the reaction (CH3)2NNH2* → CH3N(CH2)NH2* + H* on Ir(111) precovered with 1.9 hfac per nm², 1.61 nm² cell, hfac: hexafluoroacetylacetonate
functional: rev-vdW-DF2
C-H distance in the transition state (breaking bond): 1.42 Å
magnitude of the transition state's imaginary frequency (rigid slab): 737 cm-1
net Bader charge on the adsorbate in the transition state: 0.47 e
zero-point correction to the forward barrier: -0.15 eV

CHCCHCCHO* + O* -> CHCCHCCO* + OH* on Rh (100)
functional: rev-vdW-DF2
C-H distance in the transition state (breaking bond): 1.37 Å
H-O distance in the transition state (forming bond): 1.19 Å
magnitude of the transition state's imaginary frequency (rigid slab): 1198 cm-1
net Bader charge on the adsorbate in the transition state: -1.14 e
zero-point correction to the forward barrier: -0.13 eV